formula & space group & case & method & result \\
\hline
30 nm-grained copper with Σ5(310) coincidence site lattice boundaries and an addition of 0.5% zirconium & - & - & PBE activation and segregation energies in a Korhonen-type stress, solute and void model & log10 of the lifetime in hours 6.26 \\
purple plague (AuAl2) & Fm-3m & (100) surface & PBE & work function 4.5 eV \\
hexagonal LaRh3B2 & P6/mmm & - & r²SCAN+rVV10 & formation energy -0.7 eV per atom \\
AcCBr & C2/m & - & r²SCAN+rVV10 & density 6.44 g/cm³; energy above competing phases 6 meV/atom; cohesive energy 5.60 eV/atom; states at Fermi level 0.36 per eV per atom \\